With TPSSh, we obtain for IrAuSe2 (R-3m) a computed VBM–CBM gap of 1.35 eV.
With BEEF-vdW, we obtain for PdNi2Sc9 (Immm) a computed VBM–CBM gap of 0.00 eV.
With DD-r2SCANH, we obtain for ZrGeO4 (Cmmm) (-0.75% uniaxial strain along [100]) a computed VBM–CBM gap of 3.81 eV.
Calculations on Ca2ZnCd3Ga2Al2 (C2) (+0.75% shear strain between [001] and [010]) with HSE06 hybrid DFT yield a computed VBM–CBM gap of 0.00 eV.
Calculations on HP3-SiS2 (+1.6% biaxial strain in the (001) plane) with PBE0-1/3 yield a computed VBM–CBM gap of 5.68 eV.
With DD-r2SCANH+SOC, we obtain for CuLuO2 (P63/mmc) a computed VBM–CBM gap of 4.50 eV.
Calculations on Hf2ScN2 (Immm) (on the lattice of ScTi2N2) with HSE06 hybrid DFT yield a computed VBM–CBM gap of 0.00 eV.
With HSE12s+SOC, we obtain for Ta2Se3 (P21/m) (+2.4% biaxial strain in the (100) plane, other dimensions held) a computed VBM–CBM gap of 0.00 eV.